Computed values

We ran r2SCAN+rVV10 on GaYbRbTe3 in #63 and found that its worst-axis ρ0λ is 875 ×10⁻¹⁶ Ω m² and its degree of transport spin polarisation is 26 %. We ran DFT-r2SCAN on Nb2P in #62 and found that its worst-axis ρ0λ is 15.7 ×10⁻¹⁶ Ω m². When RuHfP in #62 is calculated with DFT-r2SCAN, the worst-axis ρ0λ is 20.8 ×10⁻¹⁶ Ω m². When Ni7CrAs2Te2 in #139 is calculated with DFT-r2SCAN, the worst-axis ρ0λ is 30.9 ×10⁻¹⁶ Ω m² and the degree of transport spin polarisation is -26 %. When BaNi in P63/mmc is calculated with r2SCAN+rVV10, the worst-axis ρ0λ is 63.7 ×10⁻¹⁶ Ω m². We ran DFT-r2SCAN on In4AgSr in #63 and found that its worst-axis ρ0λ is 24.3 ×10⁻¹⁶ Ω m². We ran DFT-r2SCAN on TaRhB in Cmcm and found that its worst-axis ρ0λ is 23.5 ×10⁻¹⁶ Ω m² and its degree of transport spin polarisation is 12 %. When Fe2Si in Pnma is calculated with DFT-r2SCAN, the worst-axis ρ0λ is 15.5 ×10⁻¹⁶ Ω m² and the degree of transport spin polarisation is 49 %. When Ca3Zn2Sn in Cmmm is calculated with DFT-r2SCAN, the worst-axis ρ0λ is 14.4 ×10⁻¹⁶ Ω m². We ran DFT-r2SCAN on AgGe2As3 in #9 and found that its worst-axis ρ0λ is 329 ×10⁻¹⁶ Ω m². When MgCoZn2 in I4/mmm is calculated with DFT-r2SCAN, the worst-axis ρ0λ is 25.7 ×10⁻¹⁶ Ω m² and the degree of transport spin polarisation is 92 %. When RuCr2N in #160 is calculated with DFT-r2SCAN, the worst-axis ρ0λ is 24.0 ×10⁻¹⁶ Ω m².